Simulation summary

Ruddlesden-Popper Sr4Ti3O10 with 4 Ba for Sr in 2 formula units, lowest arrangement found, stress-free, space group Fmm2, the ideal Ruddlesden-Popper cell's axes a ≤ b / PBEsol on r2SCAN+rVV10 geometries (remark: not checked against measurements) / mean Born effective charge of Ti along a 6.84 e / mean Born effective charge of Ti along b 6.84 e / mean Born effective charge of Ti along c 6.03 e / mean Born effective charge of O along a -3.09 e / mean Born effective charge of O along b -3.09 e / mean Born effective charge of O along c -2.92 e